DFT (r2SCAN) gives an In atom (bonded to 5 O at 2.06 to 2.34 Å) in a-InGaZnO₄ (cooling rate 3 K/ps) (defect-free, quenched sample 5) (remark: such values missed their lab check, which had only other elements; a learned potential made the glass) a ¹¹⁵In quadrupole coupling C_Q (eQV_zz/h) of 388 MHz and a quadrupolar asymmetry of 0.38.
r2SCAN+rVV10 predicts that the band of the Si-O stretch of O bonded to Hf and Si (mixed with the Hf-O stretch of O bonded to Hf and Si; one mode per cell) at the reacting site before the step Hf-O-H* + ZrCl4 → Hf-O-ZrCl3* + HCl (earlier: HfCl4 binds at O-H and loses Cl as HCl, then H2O replaces the grafted group's Cl with OH, releasing HCl (three times)) on (101)-oriented alpha-cristobalite SiO₂ with 4.9 Q3 Si-OH surface sites per nm² (1.6 nm² cell) has an average interatomic distance in the bonds that stretch of 1.608 Å, a Cartesian spring constant between the bonded atoms along the internuclear axis of 26.6 eV/Å² and a contrib. of named motion to band of 49 %.